DFT results

HfSnS$_{4}$ in P2/m, #10 (on the lattice of SnPtS4) was studied in HSE06 (remark: doubtful), where its calculated lowest direct band-gap energy E$_{dir}$ equals 1.333 eV. Within MVS, CuCo$_{5}$ in Cmmm, #65 (+2.25% biaxial strain in the (100) plane) is found to have a DOS near E$_{F}$ (about ±0.2 eV) of 0.888 states/eV per atom, a spin polarization near E$_{F}$ of -72.03 % and a highest spin magnetic moment among all atomic sites of 1.983 μB. Within MEAM (force field), Mn5FeCo6 in Cmmm is found to have a Hill-averaged shear modulus G$_{H}$ of 41.17 GPa, a Young's modulus (Voigt–Reuss–Hill average) of 114.9 GPa, an isotropic Poisson ratio (VRH) of 0.395, a polycrystalline longitudinal sound velocity of 5.353 km/s, a polycrystalline transverse sound velocity of 2.228 km/s and a Θ$_{D}$ (elastic) of 333.3 K. Sc$_{4}$Ag$_{2}$MgAl in R$\bar{3}$m, #166 (+2.25% uniaxial strain along [11-20]) was studied in HSE06, where its calculated band gap equals 0.00 eV. Within LC-ωPBE, KCdFBrCl in Pm, #6 (Pm order with 43% unlike pairs) is found to have a calculated band gap of 9.93 eV. Within HSE06, CdIn$_{2}$SiO$_{6}$ in R3, #146 (R3 order with 62% unlike pairs) is found to have an energy per atom referenced to the R$\bar{3}$ atomic arrangement of -3.264 meV per atom. Within r2SCAN, Ag$_{3}$Sn$_{2}$Sb in P4/mmm, #123 (remark: doubtful) is found to have a reflectivity at 589 nm of 72.25 %, an index of refraction at 589 nm of 2.099 and an extinction coefficient at 589 nm of 4.545. Hf$_{2}$FeCo$_{6}$ in C2/m, #12 (+2% biaxial strain in the (010) plane) was studied in PBEsol (remark: doubtful), where its strain-induced change in total energy equals 9.529 meV per atom.